According to PBEsol, BC₃Os₂ (Fmm2, No. 42) has a theoretical density of 12.31 g/cm3, a mean nearest-neighbour distance of 1.708 Å, a unit-cell parameter a of 5.234 Å, a lattice constant b of 8.961 Å, a lattice parameter c of 9.832 Å and a mean distance between the osmium site and the 4 closest atoms of 2.401 Å.
When unstrained CrSi (B20, P213) is measured, the density is 5.38 g/cm³. According to r2SCAN, CrSi (P213) (+3% biaxial strain in the (110) plane) has a theoretical density of 5.397 g/cm3, a mean nearest-neighbour distance of 2.312 Å, a shortest Cr nearest-neighbour distance of 2.289 Å, a longest Cr bond length in the first coordination shell of 2.893 Å and an out-of-plane strain normal to (110) of -1.876 %.